* 2H delafossite AgAlO2: PBE+D3 calculated smallest direct gap 2.409 eV
* GaAl2Sb3 (P3m1), +1.6% biaxial strain in the (10-10) plane: PBE+SOC (remark: doubtful: the gap is so narrow that the bands may be crossed or inverted) calculated smallest direct gap 0.063 eV
* AlN2Sc (P4/mmm), ε_biax = +1.6% in the (110) plane, all other strains zero: HSE03 calculated smallest direct gap 1.651 eV
* SnTe, sheet: DFT-PBE (remark: doubtful: the k-points may have missed a band edge, or a crossing of bands) calculated smallest direct gap 0.739 eV
* Ba2O9Sn3Sr (P4/mmm): DFT-PBEsol calculated smallest direct gap 1.627 eV
* Ge2STe (Cm), (001) in-plane biaxial strain of +2%: PBE0 calculated smallest direct gap 1.676 eV
* Cu2O (Pn-3m), (001) in-plane biaxial strain of +1.5%: GW (G0W0@LDA) calculated smallest direct gap 1.328 eV [experimental value: unstrained Cu2O (Pn-3m): band gap = 2.0 eV (bulk)]
* GaIn2P3 (P3m1): DFT-PBE calculated smallest direct gap 0.423 eV
* F4MgZn (Cmmm), +1.6% strain along the [010] axis, no transverse cell relaxation: DFT (LDA) calculated smallest direct gap 4.852 eV
* SnSiO4 (Cmmm), -1% biaxial strain in the (001) plane: DFT-PBEsol calculated smallest direct gap 2.306 eV
* GaLiTe2 (R3m): DFT-HSE06 calculated smallest direct gap 0.224 eV [experimental value: GaLiTe2 (chalcopyrite, I-42d): band gap = 2.41 eV (single crystal, 298 K)]
* MgO6Sn5 (P4mm): SCAN calculated smallest direct gap 1.634 eV
* AsH18Na3P2 (P-3m1), ε_biax = +1.5% in the (10-10) plane, all other strains zero: DFT-HSE06 calculated smallest direct gap 1.490 eV
* AlGaInP3 (P3m1): GW (G0W0@PBE) calculated smallest direct gap 1.894 eV
* Ge4SSe3 (Pm): HSE06@PBE calculated smallest direct gap 1.662 eV
* thortveitite-type O7Si2Y2, [001] axis strained uniaxially by -0.8%: HSE06@PBE calculated smallest direct gap 6.547 eV